DFT results

clean GaAs(110) slab, surface Ga atom (bonded to 3 As, and to N of the adsorbate; 0.4 Å below the adsorbate-free surface's top heavy atom) beside intact adsorbed pyridine, coverage 0.74 per nm²
functional: r2SCAN on r2SCAN+rVV10 geometries
Bader charge on Ga in the ground state: 0.84 e
QTAIM charge of Ga in the presence of the core hole, including the hole's charge: 0.81 e

IGZO (P2/m), yttrium incorporated on the gallium sublattice, Ga and Zn ordered in rows, charge 0
functional: DFT (r2SCAN)
average net Bader charge of 2 gallium atoms at a distance of 3.4 Å from the defect centre: 1.92 e
q_Bader(In) for one atom 3.7 Å from the defect center: 1.94 e
average net Bader charge of 4 oxygen atoms at a distance of 4.0 Å from the defect centre: -1.30 e
q_Bader(Ga) for one atom 4.6 Å from the defect center: 1.93 e